Computed values

r2SCAN+rVV10 run on a-InGaZnO4 surface at a coverage of 6.9 OH/nm², band of the symmetric C-H stretch of CH3 bonded to Al (2 modes per cell) at the reacting site before the step O-H* + O-AlMe2* → (O)2AlMe* + CH4 (earlier: AlMe3 monomer binds at O-H and loses Me as CH4), slab model with a cell area of 1.2 nm² (remark: one small patch, and a learned potential made the glass; noisy force constants) finished: Cartesian interatomic force constant along the bond = 29.2 eV/Å²
r2SCAN+rVV10 run on fluorinated β-Ga2O3(010), with 2.9 terminal F and 8.7 bridging F per nm², band of the antisymmetric Ga-F stretch of F bonded to two Ga (4 modes per cell), slab model with a cell area of 1.4 nm² (remark: noisy force constants) finished: Cartesian interatomic force constant along the bond = 12.1 eV/Å²